Formula & Space group & Case & Theory & Remark & Result \\
\hline
InP & F-43m & recoiling In atom, bonded to 4 P, 144-atom cell at 0 K, kicked along [-1 -0.72 0.65], 11° from pointing at a bonded neighbour, on a line that passes 0.5 Å from the P atom 2.5 Å ahead, one trajectory after a recoil of 17.2 eV & r²SCAN & not checked against measurements & maximum potential energy along the trajectory relative to the perfect crystal 14.00 eV \\
gallium(III) antimonide (GaSb) & F-43m & primary knock-on gallium atom, 7.57 eV transferred to an atom coordinated to 4 Sb, single event, 144 atoms per cell, 0 K, initial momentum along [-1 1 0.2], 43° off the direction to a bonded atom, Ga lying 4.3 Å downrange at a lateral offset of 0.6 Å & RPBE on r2SCAN geometries & not checked against measurements & maximum potential energy along the trajectory relative to the perfect crystal 5.70 eV \\
silicon(IV) oxide (SiO₂) & - & primary knock-on silicon atom, α-quartz prototype, PKA CN = 4 (O), N = 180 atoms, T = 0 K, v_0 along [-0.06 -0.94 1 0.29], 48° to a PKA→neighbor bond, impact parameter b = 1.2 Å for O 1.1 Å downrange, E_PKA = 35.7 eV, single run & r2SCAN molecular dynamics & - & excess potential energy over the defect-free crystal at t = 3.59 fs 6.19 eV; excess potential energy over the defect-free crystal at t = 5.07 fs 9.15 eV; excess potential energy over the defect-free crystal at t = 7.46 fs 11.28 eV; excess potential energy over the defect-free crystal at t = 11.05 fs 13.77 eV; excess potential energy over the defect-free crystal at t = 17.09 fs 17.85 eV; excess potential energy over the defect-free crystal at t = 25.19 fs 21.51 eV \\
hafnium(IV) oxide (HfO₂) & - & primary knock-on oxygen atom, 192-atom baddeleyite supercell (monoclinic, a < b < c, β = 99°) at 0 K, recoiling atom bonded to 4 Hf, launched along [1 0.58 -0.25] 31° away from a bonded-neighbour direction, passing the O atom 2.8 Å ahead at 1.0 Å, one trajectory, recoil energy 35.7 eV & r2SCAN molecular dynamics & - & excess potential energy over the defect-free crystal at t = 313.05 fs 16.42 eV; excess potential energy over the defect-free crystal at t = 470.54 fs 12.73 eV \\
boron nitride (BN) & F-43m & primary knock-on nitrogen atom, single 29.7 eV recoil event in a 184-atom cell at 0 K, 4-fold B coordination, launched ~3° from [100] and 52° from the vector to a bonded neighbour, initial line of flight passing 0.2 Å from the N atom 3.6 Å ahead & r²SCAN & not checked against measurements & maximum potential energy along the trajectory relative to the perfect crystal 24.62 eV \\